DFT results

C49-TiSi2
functional: PBEsol
calculated band gap: 0.00 eV
experiment: band gap = 0 eV (C49, metallic, no gap)

La4SOSe4 [Amm2]
functional: PBEsol
calculated band gap: 0.41 eV

rhombohedral SnPb4S4Te (11-20) [R3m, No. 160], 8.5 Å thick
functional: LDA
remark: doubtful: the cells may differ in a second way, such as a distortion that only some of them made, so their differences needn't come from the stated change
calculated band gap: 1.07 eV

orthorhombic In5PAs2Sb2 (100) [Imm2, No. 44], 8.8 Å thick
functional: PBEsol
calculated band gap: 0.88 eV

tetragonal Zr2Hf3C2N3 (110) [I4mm, No. 107], 6.8 Å thick
functional: SOGGA
calculated band gap: 0.00 eV

In2Ga2S5Se [C2], (100) surface, 4.6 Å film
functional: HSE06
calculated band gap: 1.62 eV

Ag6Pt5, (100) thin film, approx. thickness: 9 Å, orientation: {211} (parent cubic basis), substitution: Ni for outermost Pt
functional: HSE06
calculated band gap: 0.00 eV

YHfPt4Ga2 [P-6m2]
functional: HSE06
calculated band gap: 0.00 eV